DFT results

| Formula | Symmetry | Theory | Remark | Harmonic mean of the directional hole effective masses [m_e] |
|---|---|---|---|---|
| WO3 | P21/c | GGA-PBEsol | doubtful | 2.189 |
| Mg3ZnO4 | Pm-3m | GGA-PBE | doubtful | 0.972 |